transition-state theory on optB88-vdW//r2SCAN+rVV10 predicts that the reaction C11H26NSi* → C8H17* + C3H9NSi* at a full inhibitor layer of (dimethylamino)dimethyl(octyl)silane (bound by SiMe2(nOct)(NMe2) → SiC11H26N* + CH3*; 1.3 per nm²) on W (110), bare (1.48 nm² supercell) (remark: r2SCAN+rVV10 missed its lab check on layers' densities and losses; an unconfirmed saddle; the saddle may be that of another motion; with estimated vibrations) has an Arrhenius activation energy for the forward reaction (250 °C) of 0.68 eV, a base-10 logarithm of the forward rate constant in s⁻¹ at 250 °C of 6.9 and a log10 of the forward rate per site in s⁻¹ at 250 °C, ignoring the reverse reaction of 6.9.

rev-vdW-DF2//r2SCAN+rVV10 predicts that the reaction Ru(chd)(CO)2* + H2 → Ru(chd)(CO)2(H2) (which leaves the surface) on amorphous HfO2 with 6.7 OH per nm², carrying the product of Ru(chd)(CO)3 → Ru(chd)(CO)2* + CO (1.19 nm² cell) (remark: not checked against measurements; one patch of a glass that a learned potential made) has an Ea from the adsorbed state of 0.51 eV, a saddle-point energy relative to the isolated reactants of 0.42 eV, a ΔE_rxn (separated reactants → adsorbed products) of -0.02 eV, an overall energy change of reaction from isolated reactants to isolated products of 0.71 eV and an E_des of the gaseous product of 0.73 eV.

r2SCAN+rVV10 predicts that tetrakis(dimethylamido)hafnium adsorbed on TiN(111), with a full layer of F in the places of the next N (0.93 nm² cell) has a shortest adsorbate–surface Hf–F distance (Hf of the adsorbate, F of the surface) of 3.45 angstrom and a Q_Bader(adsorbate) of 0.08 e.

transition-state theory on ωB97M-V//r2SCAN+rVV10 predicts that the reaction Ru(EtCp)* + H2 → RuH* + EtCpH on methylated amorphous SiO2 (a model of SiOCH), with 2.8 Si-CH3 and 1.4 OH per nm², carrying the product of O-H* + Ru(EtCp)(NC4H4) → O-Ru(EtCp)* + pyrrole (1.45 nm² supercell, gas pressure 10 Pa) (remark: not checked against measurements; from a constrained structure, not a true saddle; one patch of a glass that a learned potential made; the adsorbed and transition states count from slightly different forms of the surface; the reference surface relaxed to a lower form; the slab may have a lower form; with estimated vibrations) has an activation energy of the reaction from the adsorbed state, from the local Arrhenius slope at 250 °C of 1.26 eV and a log10(k/s⁻¹) from the adsorbed state at 250 °C of 0.9.

transition-state theory on HSE06-D3(BJ)//r2SCAN+rVV10 predicts that the reaction Hf(OtBu)4 → Hf(OtBu)3* + OtBu* (with one of the surface's OH pulled off it and onto the Hf in the product's settled form; Hf(OtBu)4 = tetrakis(tert-butoxo)hafnium) on amorphous InGaZnO4 surface with an OH density of 6.9 nm⁻² (2.33 nm² supercell, gas pressure 10 Pa) (remark: r2SCAN+rVV10 missed its lab check on sticking probabilities; a lower path may exist; includes a rearrangement of the surface; one patch of a glass that a learned potential made; the adsorbed molecule has a nearly broken bond; the slab has a lower form; with estimated vibrations) has a log10(k/s⁻¹) from the adsorbed state at 250 °C of -3.1.

transition-state theory on rev-vdW-DF2//r2SCAN+rVV10 gives Mo(CO)6 adsorbed on a full inhibitor layer of octylphosphonic acid (bound by OctPO3H2 + NH2* → PC8H18O3* + NH3; 4.3 per nm²), less one molecule per cell, on a-Si3N4 with 4.3 NH2/nm² and 4.3 NH/nm² (1.16 nm² supercell, gas pressure 10 Pa) (remark: not checked against measurements; one patch of a glass that a learned potential made; the reference layer relaxed to a lower form; the slab has a lower form; with estimated vibrations) a log10 of the equilibrium fractional coverage of the molecular (non-dissociated) precursor state at 250 °C, ignoring its reactions of -9.2.

RPBE//r2SCAN+rVV10 gives the reaction Cu(dmap)2 → Cu(dmap)* + dmap* (Cu(dmap)2 = bis(1-dimethylamino-2-propoxo)copper) on Cu (111), bare (1.48 nm² supercell) (remark: not checked against measurements) a ΔE_rxn (separated reactants → adsorbed products, surface annealed) of 0.08 eV.

transition-state theory on optB88-vdW//r2SCAN+rVV10 gives the reaction MoOF3* + H2 → MoHF3(OH)* on hydroxylated monoclinic ZrO2 (-111) surface, 4.5 bridging OH/nm², with the reaction product of O-H* + MoOF4 → O-MoOF3* + HF (1.33 nm² supercell, gas pressure 10 Pa) (remark: not checked against measurements; includes a rearrangement of the surface; with estimated vibrations) a log10(k/s⁻¹) from the adsorbed state at 250 °C of -2.2.

rev-vdW-DF2//r2SCAN+rVV10 gives the reaction Ru(EtCp)2 → C14H17Ru* + H* (by C-H scission; Ru(EtCp)2 = bis(ethylcyclopentadienyl)ruthenium) at a full inhibitor layer of 1-octanethiol (bound by OctSH → C8H17S* + ½ H2; 5.7 per nm²), less one molecule per cell, on bare Ru(0001) (1.57 nm² cell) (remark: not checked against measurements; an unconfirmed saddle; the reference layer relaxed to a lower form) a saddle-point energy relative to the isolated reactants of 1.51 eV, an Ea from the adsorbed state of 2.00 eV and a shift of the transition-state energy by the inhibitor, inhibited less uninhibited surface, each at its best site of 3.34 eV.

transition-state theory on HSE06-D3(BJ)//r2SCAN+rVV10 gives the reaction [C7H5O2]* + MoCl5 → Cl* + [C7H5O2]MoCl4* at a full inhibitor layer of benzoic acid (bound by PhCOOH + OH* → C7H5O2* + H2O; 4.5 per nm²) on amorphous Al2O3 surface with an OH density of 7.2 nm⁻² (1.11 nm² supercell, gas pressure 10 Pa) (remark: not checked against measurements; from a constrained structure, not a true saddle; its electronic state is in doubt; one patch of a glass that a learned potential made; the final products' energy is unknown; the slab has a lower form; with estimated vibrations) a log10 of the site-normalised net rate (s⁻¹) at 250 °C, parallel reactions not considered of -36.8, a log10 of the site-normalised net rate (s⁻¹) at 400 °C, parallel reactions not considered of -29.1 and a log10 of the site-normalised net rate (s⁻¹) at 550 °C, parallel reactions not considered of -24.2.

rev-vdW-DF2//r2SCAN+rVV10 predicts that the reaction O-H* + HfCp(NMe2)3 → O-Hf(NMe2)3* + CpH (HfCp(NMe2)3 = (cyclopentadienyl)tris(dimethylamido)hafnium) on 4H-SiC(0001) surface with one OH group bonded to each topmost Si (0.98 nm² supercell) (remark: not checked against measurements; on the hexagonally stacked one of this polytype's two terraces; other bonds change too) has an overall energy change of reaction from isolated reactants to isolated products of -0.97 eV.

r2SCAN+rVV10 predicts that H2 adsorbed on amorphous WO3 with 4.1 OH per nm² (a model of tungsten's native oxide), carrying the product of O-H* + Ru(EtCp)(NC4H4) → O-Ru(EtCp)* + pyrrole (1.46 nm² supercell) (remark: includes a rearrangement of the surface; one patch of a glass that a learned potential made; the reference surface relaxed to a lower form) has a shift in the slab cell's dipole moment caused by adsorption (positive end towards vacuum counted as positive) of 0.18 e Å, a ZPE correction to the adsorption energy of 0.15 eV and a harmonic-limit adsorption entropy at 250 °C, 1 bar of -120 J/(mol K).

rev-vdW-DF2//r2SCAN+rVV10 predicts that the reaction Ru(C6H6)(chd·H)* + H2 → RuH(C6H6)* + chd·H2 on amorphous MoO3 with 4.1 OH per nm² (a model of molybdenum's native oxide), carrying the product of O-H* + Ru(C6H6)(chd) → O-Ru(C6H6)(chd·H)* (1.46 nm² cell) (remark: not checked against measurements; one patch of a glass that a learned potential made; the precursor's own reaction is doubtful) has a ΔE_rxn (separated reactants → adsorbed products) of 1.16 eV, an overall energy change of reaction from isolated reactants to isolated products of 1.88 eV, a net reaction energy with reactants and products at infinite separation and the surface annealed of 1.53 eV and an E_des of the gaseous product of 0.73 eV.

optB88-vdW//r2SCAN+rVV10 gives (1,3-cyclohexadiene)(p-cymene)ruthenium adsorbed on wz-CoO(0001) with 5.7 bridging OH nm⁻², as a model of the native oxide on cobalt (1.40 nm² supercell) (remark: not checked against measurements; this method nearly closes the oxide's gap) an adsorption energy for molecular (undissociated) adsorption, negative if favorable of -1.31 eV.